At the PBEsol on rescaled r²SCAN geometries (VASP) level, Au_Ag at the (111) intrinsic stacking fault in Ag (Fm3̄m) (remark: not checked against measurements) shows a ΔE_seg (site adjacent to the fault plane, nearest position, negative = segregation favored) of 0.004 eV and a ΔE_seg (most favorable site near the fault, negative = segregation favored) of -0.001 eV.

According to r²SCAN (VASP), Al substituting for B at the (111) coherent twin boundary in BP (F4̄3m) (rotation twin, q = 0) (remark: not checked against measurements) has a ΔE_seg (site adjacent to the fault plane, nearest position, negative = segregation favored) of -0.095 eV and a ΔE_seg (most favorable site near the fault, negative = segregation favored) of -0.106 eV.

At the r²SCAN (VASP) level, the Sb_Si substitutional defect at a (0001) double Shockley SF (DSSF) with (6,2) stacking in SiC (P6₃mc) (polytype 4H, Zhdanov numbers along the outward normal of the Si face, net charge +1) (remark: not checked against measurements; uncertain by about 0.01 eV from the potential step across the fault) shows a segregation energy (on the site nearest the fault plane, negative if bound, from the bulk's hexagonal site, from the side of the polar fault on which the guest's energy is lower) of 0.121 eV and a segregation energy (on the lowest site near the fault, negative if bound, from the bulk's hexagonal site, from the side of the polar fault on which the guest's energy is lower) of 0.053 eV.

At the RPBE on rescaled r²SCAN geometries (VASP) level, Ge substituting for Al at the (111) antiphase boundary in Al₃Sc (Pm3̄m) (R = 1/2[11̄0]) (remark: not checked against measurements) shows a ΔE_seg (site adjacent to the fault plane, nearest position, negative = segregation favored) of -0.186 eV.

At the PBEsol on r²SCAN geometries level, Mn_Al at the (111) intrinsic stacking fault in AlN (F4̄3m) (net charge -1 e) (remark: not checked against measurements) shows a dopant segregation energy at the site closest to the fault plane, taken from the side of the polar fault with the lower dopant energy, negative values meaning segregation is favored of 0.509 eV and a dopant segregation energy at the most favorable site near the fault, taken from the side of the polar fault with the lower dopant energy, negative values meaning segregation is favored of 0.002 eV.

At the rev-vdW-DF2 level, Ga in place of one Co atom 0.9 Å below the Co/Si-terminated CoSi(100) surface (Ga relaxes off the site) (remark: this method missed its lab check on pure metals) shows a segregation energy ΔE_seg referenced to a like site 4.3 Å beneath the surface (negative values favour this site) of -1.85 eV.

According to r²SCAN, Re substituting for Ta at the (112) coherent twin boundary in Ta (Im3̄m) (after a lateral shift from the ideal structure) (remark: not checked against measurements) has a ΔE_seg (site adjacent to the fault plane, nearest position, negative = segregation favored) of 0.351 eV and a ΔE_seg (most favorable site near the fault, negative = segregation favored) of 0.074 eV.

At the PBEsol on r²SCAN geometries level, O interstitial at the (112) coherent twin boundary in Nb (Im3̄m) (after a lateral shift from the ideal structure) (remark: not checked against measurements; may be too low, as whole planes slid; may not be converged with the cell's size) shows a segregation energy for the most stable site in the planar fault, with negative values meaning binding of 0.162 eV.

At the PBEsol on r²SCAN geometries level, Ga-site In at an IDB* on the (101̄0) plane in GaN (P6₃mc) (net charge 0 e) (remark: not checked against measurements) shows a ΔE_seg (site adjacent to the fault plane, nearest position, negative = segregation favored) of 0.017 eV and a ΔE_seg (most favorable site near the fault, negative = segregation favored) of -0.006 eV.

At the r²SCAN level, Na replacing Zn at the I_1 fault, (0001) plane, in ZnO (P6₃mc) (net charge -1 e) (remark: not checked against measurements) shows a dopant segregation energy at the site closest to the fault plane, taken from the side of the polar fault with the lower dopant energy, negative values meaning segregation is favored of 0.045 eV and a dopant segregation energy at the most favorable site near the fault, taken from the side of the polar fault with the lower dopant energy, negative values meaning segregation is favored of 0.000 eV.

At the HSE06 on r²SCAN geometries level, interstitial Li at the coherent twin boundary on (111) in BN (F-43m) (a rotation twin, charge +1) (remark: not checked against measurements) shows a minimum segregation energy over sites in the planar fault, for the side of the polar fault on which the defect has the lower energy, negative if bound to the fault of -0.630 eV.

At the r²SCAN level, gallium on a ruthenium site at an I2-type (0001) stacking fault in Ru (P6₃/mmc) (remark: not checked against measurements; the reference site may not be converged) shows a ΔE_seg (site adjacent to the fault plane, nearest position, negative = segregation favored) of -0.490 eV.